First-principles data

1. Si(100)-(2×1), with one H on each dimer atom, band of the symmetric Si-O stretch of O bonded to C and Si (mixed with the Si-C stretch of CH2 bonded to C and Si; one mode per cell) at the reacting site after the step Si-H* + Si(nPr)(OMe)3 → Si-Si(nPr)(OMe)2* + MeOH, 1.2 nm² cell: rev-vdW-DF2 (remark: the product may have lower forms) ⟨d⟩ of the stretching bonds 1.660 Å
2. α-cristobalite SiO2(101) with 4.9 single silanols per nm², band of the antisymmetric C-H stretch of CH2 bonded to C and N (the lower in wavenumber of 2 such; one mode per cell) at the reacting site after the step O-H* + Hf(NEtMe)4 → O-Hf(NEtMe)3* + HNEtMe, 1.6 nm² cell: r²SCAN+rVV10 (remark: the product may have lower forms) ⟨d⟩ of the stretching bonds 1.103 Å, Cartesian interatomic force constant along the bond 26.8 eV/Å²